Calculated properties

hexagonal Y3NiAl3Sn2 in No. 189, Mössbauer signal from 119Sn nuclei by r2SCAN → isomer shift against CaSnO3 or SnO2 (Sn) 1.81 mm/s, quadrupole splitting (Sn) 1.31 mm/s, field gradient Vzz (Sn) -15.8 ×10²¹ V/m², field gradient's asymmetry (Sn) 0.00
monoclinic CsNpSnSe3 in No. 11, Mössbauer signal from 119Sn nuclei by r2SCAN+rVV10 → isomer shift against CaSnO3 or SnO2 (Sn) 2.86 mm/s, quadrupole splitting (Sn) 0.95 mm/s, field gradient Vzz (Sn) -11.4 ×10²¹ V/m², field gradient's asymmetry (Sn) 0.18
cubic Y4Co7Sn6 in No. 229, Mössbauer signal from 119Sn nuclei by r2SCAN → isomer shift against CaSnO3 or SnO2 (Sn) 1.77 mm/s
rhombohedral Pd8AuSn6 in No. 148, Mössbauer signal from 119Sn nuclei by r2SCAN → isomer shift against CaSnO3 or SnO2 (Sn) 1.84 mm/s, quadrupole splitting (Sn) 0.35 mm/s, field gradient Vzz (Sn) -4.10 ×10²¹ V/m², field gradient's asymmetry (Sn) 0.33
Sr2MgSnS5 in Cmc21, 119Sn Mössbauer spectrum by r2SCAN → isomer shift against CaSnO3 or SnO2 (Sn) 1.35 mm/s, quadrupole splitting (Sn) 0.55 mm/s, field gradient Vzz (Sn) -5.99 ×10²¹ V/m², field gradient's asymmetry (Sn) 0.80
trigonal NbVSnC in No. 164, Mössbauer signal from 119Sn nuclei by r2SCAN → isomer shift against CaSnO3 or SnO2 (Sn) 2.01 mm/s, quadrupole splitting (Sn) 2.24 mm/s, field gradient Vzz (Sn) -27.0 ×10²¹ V/m², field gradient's asymmetry (Sn) 0.00
cubic Sr12Ga6Sn in No. 204, Mössbauer signal from 119Sn nuclei by r2SCAN → isomer shift against CaSnO3 or SnO2 (Sn) 1.88 mm/s, quadrupole splitting (Sn) 0.00 mm/s
monoclinic SrSnTe2 in No. 14, Mössbauer signal from 119Sn nuclei by r2SCAN+rVV10 → isomer shift against CaSnO3 or SnO2 (Sn) 3.48 mm/s, quadrupole splitting (Sn) 0.21 mm/s, field gradient Vzz (Sn) -2.41 ×10²¹ V/m², field gradient's asymmetry (Sn) 0.63
hexagonal Nb6NiSn2 in No. 189, Mössbauer signal from 119Sn nuclei by r2SCAN → isomer shift against CaSnO3 or SnO2 (Sn) 1.63 mm/s, quadrupole splitting (Sn) -1.00 mm/s, field gradient Vzz (Sn) 12.1 ×10²¹ V/m², field gradient's asymmetry (Sn) 0.00
Sr4SnTe5 in I4, 119Sn Mössbauer spectrum by r2SCAN+rVV10 → isomer shift against CaSnO3 or SnO2 (Sn) 3.73 mm/s, quadrupole splitting (Sn) 0.59 mm/s, field gradient Vzz (Sn) -7.10 ×10²¹ V/m², field gradient's asymmetry (Sn) 0.00
Na2AgSnCl6 in R3, 119Sn Mössbauer spectrum by r2SCAN+rVV10 → isomer shift against CaSnO3 or SnO2 (Sn) 2.93 mm/s, quadrupole splitting (Sn) 0.02 mm/s, field gradient Vzz (Sn) -0.20 ×10²¹ V/m², field gradient's asymmetry (Sn) 0.00
Y3RhSn3Ge2 in P-62m, 119Sn Mössbauer spectrum by r2SCAN → isomer shift against CaSnO3 or SnO2 (Sn) 1.99 mm/s, quadrupole splitting (Sn) 1.28 mm/s, field gradient Vzz (Sn) -15.4 ×10²¹ V/m², field gradient's asymmetry (Sn) 0.01